First-principles data

Compound & Space group & Case & Method & Remark & avg. 1NN radial relaxation around the defect (+ outward, − inward) [Å] & Greatest distance moved by any host atom [Å] \\
\hline
PdAu & R-3m & neutral Au vacancy, under +0.8% of biaxial strain in the (0001) plane ({111} on the underlying cubic axes), 32-atom cell & PBEsol & - & -0.050 & 0.069 \\
W$_2$MoGeSi$_5$ & No. 8 & neutral germanium-on-silicon antisite (next to 3 Mo, 5 Si and 2 W), calculated in a cell of 27 atoms & PBE & - & 0.023 & 0.032 \\
TaInSe$_2$ & No. 156 & neutral vacancy on the indium sublattice, calculated in a cell of 36 atoms & PBEsol & - & -0.046 & 0.072 \\
TaMo$_2$CrN$_4$ & No. 156 & neutral vacancy on the chromium sublattice, calculated in a cell of 32 atoms & PBEsol & doubtful & 0.053 & 0.161 \\